Compound, Symmetry, Case, Theory, Refractive index at 589 nm with excitons, measured
GaAl3N4, P-43m, +1.5% biaxial strain in the (111) plane, HSE06+BSE, 2.285, -
rhombohedral MgGeN2, R-3m, (10-10)-plane biaxial strain: -3%, HSE06+BSE, 2.441, -
Zn2SiO4, I-42d, at 6 GPa, HSE06+BSE, 1.832, "Zn2SiO4 (willemite, R-3) at ambient pressure: refractive index = 1.691 (at 589 nm)"
AlGa2AsO7, Cm, -, HSE06+BSE, 1.845, -
In2Hf2O7, C2/m, -, HSE06+BSE, 2.063, -
rhombohedral SrAlInSnO6, R3, (11-20)-plane biaxial strain: -2%, HSE06+BSE, 1.945, -
hexagonal Ba2SrBr6, P-62m, -, HSE06+BSE, 2.046, -
wurtzite-derived BeSiN2, -, (001)-plane biaxial strain: -0.8%, G0W0+BSE, 2.116, -
4H-SiC, P63mc, at 10 GPa, G0W0+BSE, 2.579, "SiC (4H, P63mc) at ambient pressure: refractive index = 2.64 (at 600 nm)"
triclinic Na2Al2SeS3, P1, -, HSE06+BSE, 2.246, -
InAlS3, R3c, -3% uniaxial strain along [0001], HSE06+BSE, 3.025, -
BaSrAl4O8, P-31m, -, HSE06+BSE, 1.808, -
monoclinic ordered Ge0.75Sn0.25O2, C2/m, -, HSE06+BSE, 2.048, -
cubic Al3BN4, P-43m, at a pressure of 6 GPa, HSE06+BSE, 2.211, -
GaAlN2, P3m1, -, HSE06+BSE, 2.329, -
pyrite-type SiN2, -, uniaxial strain ε = -2% along [111], HSE06+BSE, 2.314, -